Hf1 S2 Te2 W1 (P-6m2, #187); HSE06 (remark: doubtful: it includes the strain energy of another functional's geometry); heat of formation -0.82 eV atom⁻¹
Ge1 O8 Ti1 Zr2 (Cmm2, #35); PBEsol; calculated bandgap energy 2.14 eV
Cu1 Ga2 S4 (I-4, #82); MACE-MPA-0 (machine-learned potential); second-order elastic constant C44 29.70 GPa; polycrystalline Poisson's ratio ν (Hill average) 0.281; longitudinal wave speed c_L in a polycrystal 4.130 km s⁻¹; polycrystalline shear wave velocity 2.281 km s⁻¹; Debye temperature from elastic wave velocities 275.7 K
S1 Te1 Ti1 (P-6m2, #187); v2-sregTM; calculated bandgap energy 0.00 eV
Ba2 La1 O6 Ta1 (R-3, #148), -2.4% (10-10) biaxial strain; r2SCAN; average volume per atom 15.8 Å3/atom
LiRh2Ge (Immm); LDA; average volume per atom 12.2 Å3/atom
Pb1 Se3 Te1 Zn3 (Pmm2, #25); r2SCAN; heat of formation -0.62 eV atom⁻¹
Cu1 In2 Li1 Se1 Te3 (Cm, #8); PBEsol (remark: doubtful: the gap is so narrow that the bands may be inverted); reciprocal of the direction-averaged inverse hole effective mass 0.147 m0